Calculated properties

compound, symmetry, method, r2SCAN band gap without spin-orbit coupling [eV]
MgHfN2, #141, r2SCAN, 1.19
Sn2Se3S, Pmn21, r2SCAN, 0.89
Pb6Sb2O13, #44, r2SCAN, 1.61
La6O8Se, #148, r2SCAN, 3.66
AcSeI, #129, r2SCAN, 2.99
Y3BiSe6, #11, r2SCAN, 1.81
SrCaAuBi, F-43m, r2SCAN, 0.51
HgC2NH8Br3, #11, r2SCAN, 3.05